First-principles data

According to GGA-PBEsol, interstitial O in wurtzite AlN (space group P63mc) (charge +1, 1 unpaired electron) has an O–N distance to the 2nd nearest N atom of 2.49 Å and a radial O–N force constant k<sub>r</sub> (2nd closest neighbouring N atom) of 3.6 eV/Å².
According to r²SCAN, interstitial O in BN (space group F-43m) (charge +1, 1 unpaired electron) has a distance between O and its nearest N neighbour of 1.29 Å, an O–N stretching force constant for the nearest N atom of 52.1 eV/Å², an oxygen–boron distance for the 2 closest boron neighbors of 1.49 Å and a spring constant along the O–B axis for each of the 2 nearest B atoms of 9.2 eV/Å².